Q: What does WC give for AgAlS2 (P42/m) (remark: doubtful: it relaxed to a cell whose proportions differ from the given one's by over 8%)?
A: The directional harmonic mean hole mass ⟨1/mh*⟩⁻¹ is 0.700 m0, the VRH shear modulus G is 6.43 GPa, the modulus of elasticity (Hill average) is 17.29 GPa, the c11 is 27.01 GPa and the c12 is 11.69 GPa.

Task: estimate the HSE06+D3 result for C6H10N4O (P-1) (pressurized to 1 GPa).
Answer: calculated electronic band gap 5.06 eV

Task: estimate the r2SCAN meta-GGA result for MoWNbTa (F-43m) (uniaxially strained by +2.25% along [001]).
Answer: density 13.62 g/cm³, avg. NN distance rNN 2.799 Å, min. Ta–1NN distance 2.799 Å, longest Ta–neighbour distance in the first coordination sphere 2.799 Å and mean lateral strain ε_lat -0.702 %
Experimentally, unstrained MoWNbTa (bcc, Im-3m) has a density of 13.7 g/cm³.

Task: estimate the LAK result for SnZrBa2S6 (Pmn2_1).
Answer: electron band mass 0.47 m0

Task: estimate the DFT (PBEsol) result for β-MoGe2 (I4/mmm) (uniaxially strained by +1.6% along [110]).
Answer: D(E) averaged from about 0.2 eV below to about 0.2 eV above EF 0.223 states/eV per atom, mean magnitude of the group velocity on the Fermi surface 3.933 10⁵ m/s, E_strain 4.115 meV per atom and σ_uniaxial (tensile > 0) 5.637 GPa

Q: What does sX-LDA give for cubic perovskite NiTlF3 (remark: not the ground state)?
A: The maximum site-projected spin moment is 1.876 Bohr magnetons.

Task: estimate the DFT (PBEsol) result for PtNiLa2O6 (C2/m) (120° spiral magnetic order).
Answer: avg. NN distance rNN 2.081 Å

Q: What does DFT (PBEsol) give for B2AsSb (R3m)?
A: The c33 is 288.0 GPa, the c44 is 91.86 GPa, the Hill-averaged Poisson ratio is 0.168, the theoretical Vickers hardness (Hv, empirical model) is 15.29 GPa, the longitudinal wave speed cL in a polycrystal is 6.629 km/s and the aggregate shear-wave velocity VS is 4.186 km/s.

Q: What does DFT (PBEsol) give for SnAu2Sb2 (R-3m) (+1.5% equibiaxial strain in (0001))?
A: The D(E) averaged from about 0.2 eV below to about 0.2 eV above EF is 0.504 states/eV per atom, the E_strain is 1.968 meV per atom and the mean biaxial stress (tension positive) is 0.937 GPa.

Q: What does DFT-LDA give for PdK2H6 (Fm-3m)?
A: The VRH shear modulus G is 10.00 GPa, the modulus of elasticity (Hill average) is 25.80 GPa, the c11 is 32.92 GPa, the c12 is 14.36 GPa and the c44 is 10.51 GPa.

Q: What does SevenNet-l3i5 (machine-learned potential) give for KSbF6 (R-3) (lattice parameters set to KUF6 values)?
A: The lowest zone-center optical phonon frequency (negative if imaginary) is 34.52 cm-1.

Task: estimate the DFT (PBEsol) result for ordered Ge0.2Si0.8C (P3m1).
Answer: VRH shear modulus G 177.5 GPa, modulus of elasticity (Hill average) 417.5 GPa, c11 481.9 GPa, c12 105.2 GPa and c13 58.79 GPa

Q: What does DFT-LDA give for HgAg2SiO4 (I-4)?
A: The D(E) averaged from about 0.2 eV below to about 0.2 eV above EF is 0.077 states/eV per atom.

Task: estimate the r2SCAN meta-GGA result for Mg3N2 (P-3m1) (+3% biaxial strain in the (11-20) plane).
Answer: electron band mass 0.19 m0

Task: estimate the DFT (PBEsol) result for In3Hg2Li3Se8 (P-4).
Answer: c13 32.53 GPa, c33 49.30 GPa, c44 20.14 GPa, Hill-averaged Poisson ratio 0.340, longitudinal wave speed cL in a polycrystal 3.152 km/s and aggregate shear-wave velocity VS 1.553 km/s

Q: What does r2SCAN meta-GGA give for VHfS4 (I-4) (spins alternating (001) planes)?
A: The net magnetization is 0.00 Bohr magnetons per atom.

Task: estimate the DD-PBE0 result for In2BiLaO6 (Pmn2_1).
Answer: calculated lowest direct band-gap energy E_dir 4.185 eV and median of the optical transition energies 8.024 eV

Q: What does EAM (force field) give for Cu5PtNi2 (I4/mmm)?
A: The lowest zone-center optical phonon frequency (negative if imaginary) is 105.8 cm-1.

Task: estimate the HSE06+D3(BJ) result for C2H4N2S2 (P2_1/c).
Answer: calculated lowest direct band-gap energy E_dir 3.227 eV and directional harmonic mean hole mass ⟨1/mh*⟩⁻¹ 1.817 m0

Task: estimate the rMGGAC result for Ru2Cr (C2/m) (+2.4% equibiaxial strain in (001)).
Answer: D(E) averaged from about 0.2 eV below to about 0.2 eV above EF 1.030 states/eV per atom

Task: estimate the r2SCAN+D3(BJ) result for AgH4C2N3Te2 (P21/c).
Answer: volume per atom 15.6 Å^3/atom

Task: estimate the TASK result for C6H13ClN2 (Cmc2_1) (pressurized to 1 GPa) (remark: doubtful).
Answer: directional harmonic mean hole mass ⟨1/mh*⟩⁻¹ 6.943 m0

Task: estimate the r2SCANh result for Pb7Se6Te (C2/m).
Answer: calculated lowest direct band-gap energy E_dir 1.047 eV

Q: What does r2SCAN meta-GGA give for AgCu2AsSe4 (I-42m)?
A: The volume per atom is 22.8 Å^3/atom.